DFT results

When ZnMnO2 (Pna21) is calculated with DFT (r2SCAN), the Néel temperature is 285 K, the mean-field critical temperature is 462 K, the θ_CW is -461 K, the magnon bandwidth is 49 meV, the maximum magnon velocity is 16 km s⁻¹ and the velocity of the slowest spin waves is 11 km s⁻¹.